Ru (#194), foreign In atom on the (0001) crystal face, unreconstructed vicinal (011̄9) surface, close-packed A-type step (square microfacet), alternating A and B steps, average terrace width 10.5 Å, one In per 8.1 Å of step length, In adatom at an fcc hollow site on the terrace / GGA-PBEsol (remark: not checked against measurements; on a coarse k-mesh) / energy above its best site as an adatom on the terrace 0.06 eV
Cu (Fm-3m), solute Ag on the (111) surface, unreconstructed, with the B step (close-packed, with a triangular microfacet), on the vicinal (332) surface with terraces 11.7 Å wide, one Ag per 7.6 Å of step, with Ag as an adatom on the terrace, in an fcc hollow / GGA-PBEsol (remark: not checked against measurements; on a coarse k-mesh) / energy above its best site as an adatom on the terrace 0.01 eV